Computed values

At the r2SCAN level, interstitial N at the Σ5 (210)[001] symmetric tilt grain boundary in fcc Cu (one N atom per 0.14 nm² of boundary, pulled along its normal at 0 K with the lateral lattice held, 30-site bicrystal 3.6 Å across at its narrowest with boundaries 12 Å apart, strain counted from the clean bicrystal's length, tension positive) (remark: not fully relaxed; a rearranged structure's, as it has already given way in part) shows an axial stress at an applied strain of 27% of 11.9 GPa and an axial stress at an applied strain of 36% of 11.2 GPa. At the r2SCAN level, fcc Ir, Σ5 (310)[001] symmetric tilt GB (pulled along its normal at 0 K with the lateral lattice held, 44-site bicrystal 3.9 Å across at its narrowest with boundaries 14 Å apart, 450 eV cutoff, strain counted from the clean bicrystal's length, tension positive) shows an axial stress at an applied strain of 0% of 0.0 GPa, an axial stress at an applied strain of 3% of 15.1 GPa, an axial stress at an applied strain of 6% of 26.8 GPa and an axial stress at an applied strain of 9% of 35.2 GPa. According to PBEsol, the (0001) twin boundary in WC-type TaN (pulled along its normal at 0 K with the lateral lattice held, 16-site bicrystal 2.9 Å across at its narrowest with boundaries 11 Å apart, 520 eV cutoff, strain counted from the clean bicrystal's length, tension positive) (remark: not fully relaxed) has an axial stress at an applied strain of 21% of 57.9 GPa.